{"compound": "LaB3C3", "space_group": "Cmme, No. 67", "method": "DFT (r2SCAN)", "crystal density [g cm⁻³]": 4.17, "energy relative to competing phases [meV atom⁻¹]": 133, "cohesive energy [eV atom⁻¹]": 6.77, "DOS at the Fermi level [per eV per atom]": 0.07}
{"compound": "Sc2Hf5Nb3C10", "space_group": "P2_1/m, No. 11", "method": "DFT (r2SCAN)", "crystal density [g cm⁻³]": 9.51, "energy relative to competing phases [meV atom⁻¹]": -3, "cohesive energy [eV atom⁻¹]": 7.68, "DOS at the Fermi level [per eV per atom]": 0.15}
{"compound": "LiCa2Mg12Ni4AlO20", "space_group": "C2/m, No. 12", "method": "r2SCAN+U+rVV10, without spin-orbit coupling, averaged at 300 K, over all directions", "average effective mass of holes [m0]": 2.60}
{"compound": "NdNi2Si2", "space_group": "I4/mmm, No. 139", "system": "(103)-oriented surface", "method": "DFT (r2SCAN)", "r²SCAN ΔE_ads(H) [eV]": -0.51, "r²SCAN ΔE_ads(N) [eV]": -0.95, "E_ads(H) − E_ads(N) (r2SCAN) [eV]": 0.45}
{"compound": "Zr30BeIn4CBi18", "space_group": "P-31m, No. 162", "method": "DFT (r2SCAN)", "G-modulus [GPa]": 55, "elastic modulus (E) [GPa]": 140}
{"compound": "AgMg8Cd7Te16", "space_group": "Pm", "method": "DFT (r2SCAN)", "B_0 [GPa]": 39}
{"compound": "PdTi9O20", "space_group": "I-4", "method": "hybrid DFT (HSE06)", "calculated energy band gap [eV]": 3.21}
{"compound": "Ca9W2O9", "space_group": "I4/mmm, No. 139", "method": "DFT (r2SCAN)", "volume per atom [Å³ per atom]": 14.1}
{"compound": "Pt4Cu5Zn", "space_group": "P4/m, No. 83", "method": "DFT (r2SCAN)", "calculated energy band gap [eV]": 0.00}
{"compound": "Zr(TeO3)2", "space_group": "P2_1/c, No. 14", "method": "DD-r2SCANH with spin-orbit coupling", "offset of the lowest direct gap above the band gap computed with DD-r²SCANH [eV]": 0.00}
{"compound": "ScTc4Ge2", "space_group": "P42/mnm", "system": "interstitial He", "method": "DFT (r2SCAN)", "remark": "in a cell of 28 atoms", "binding energy for single-He insertion [eV]": -2.20, "volume change on inserting one He atom [Å^3]": 5.1}
{"compound": "InAs3O9", "space_group": "Cc, No. 9", "method": "DFT (r2SCAN)", "G-modulus [GPa]": 26, "elastic modulus (E) [GPa]": 65}
{"compound": "NiPdIn2", "space_group": "Fm-3m, No. 225", "method": "DFT (r2SCAN)", "B_0 [GPa]": 135}
{"compound": "H4Si3O4", "space_group": "P2_1/c, No. 14", "method": "r2SCAN+D4", "crystal density [g cm⁻³]": 1.88, "energy relative to competing phases [meV atom⁻¹]": 34}
{"compound": "La3Ni4", "space_group": "R-3, No. 148", "method": "DFT (r2SCAN)", "crystal density [g cm⁻³]": 7.58, "energy relative to competing phases [meV atom⁻¹]": 56, "cohesive energy [eV atom⁻¹]": 4.56, "DOS at the Fermi level [per eV per atom]": 0.66}
{"compound": "TaMnSb", "space_group": "F-43m, No. 216", "system": "(111)-oriented surface", "method": "DFT (r2SCAN)", "surface energy [J m⁻²]": 1.77}